Crystal	Space group	Case	Functional	Defect formation energy [eV]
RuRh2Co	P4/mmm	neutral Rh-on-Ru antisite, 32-atom cell, from the pure elements	PBEsol	-0.07